DFT results

Q: What does PBEsol give for the band of the bend of OH bonded to In and Zn (the lower in wavenumber of 2 such; one mode per cell) at the reacting site before the step O-H* + AlMe3 → O-AlMe2* + CH4 on a-InGaZnO<sub>4</sub> (6.9 OH/nm²) (1.2 nm² supercell) (remark: not checked against measurements; one small patch, and a learned potential made the glass; less sure, as it couples to atoms that were held)?
A: The infrared intensity (per cell, field normal to the surface) is 25 km/mol.

Q: What does rev-vdW-DF2 give for the band of the skeletal bend at N bonded to two C, Hf and Zn (mixed with the skeletal bend at Hf bonded to three N and O; Zn-N stretch of N bonded to two C, Hf and Zn; one mode per cell) at the reacting site after the step Zn-O-H* + Hf(NMe2)4 → Zn-O-Hf(NMe2)3* + HNMe2 (earlier: ZnMe2 binds at O-H and loses Me as CH4, then H2O replaces the grafted group's Me with OH, releasing CH4) on (101)-oriented alpha-cristobalite SiO<sub>2</sub> with 4.9 Q3 Si-OH surface sites per nm² (1.6 nm² supercell) (remark: not checked against measurements; the product may have lower forms)?
A: The infrared intensity (per cell, field normal to the surface) is 0.6 km/mol.

Task: estimate the PBEsol result for the band of the symmetric Si-C stretch of CH3 bonded to Si (mixed with the symmetric Si-O stretch of O bonded to two Si; one mode per cell) at the reacting site after the step O-H* + SiMe3(NMe2) → O-SiMe3* + HNMe2 on Si(100)-2×1 saturated with one OH and one H per dimer (OH groups aligned on one side of the row) (1.2 nm² supercell) (remark: not checked against measurements; the product may have lower forms; rough, from few k-points).
Answer: infrared intensity (per cell, summed over both in-plane directions) 2.8 km/mol

Task: estimate the r2SCAN+rVV10 result for the band of the antisymmetric W-F stretch of F bonded to Ru and W (the higher in wavenumber of 2 such; one mode per cell) at the reacting site after the step WF6 → WF5* + F* on bare Ru(0001) (1.0 nm² cell) (remark: not checked against measurements; the product may have lower forms).
Answer: infrared intensity (per cell, field normal to the surface) 0.0 km/mol

Q: What does rev-vdW-DF2 give for the band of the antisymmetric C-H stretch of CH3 bonded to N (the highest in wavenumber of 3 such; 5 modes per cell) at the reacting site after the step N-H* + Hf(NMe2)4 → N-Hf(NMe2)3* + HNMe2 on β-Si<sub>3</sub>N<sub>4</sub>(10-10) with 4.5 NH<sub>2</sub>/nm² and 4.5 NH/nm² (1.3 nm² supercell) (remark: not checked against measurements; the product may have lower forms)?
A: The infrared intensity (per cell, field normal to the surface) is 19 km/mol.

Task: estimate the PBEsol result for the band of the rock of CH3 bonded to C (mixed with the twist of CH2 bonded to Al and C; the higher in wavenumber of 2 such; one mode per cell) at the reacting site after the step O-H* + AlEt3 → O-AlEt2* + C2H6 on hydroxylated (-111)-oriented monoclinic HfO<sub>2</sub> surface with 2.3 × 10¹⁴ terminal and 2.3 × 10¹⁴ bridging OH per cm² (1.3 nm² supercell) (remark: not checked against measurements; the product may have lower forms; rough, from few k-points).
Answer: infrared intensity (per cell, summed over both in-plane directions) 8.3 km/mol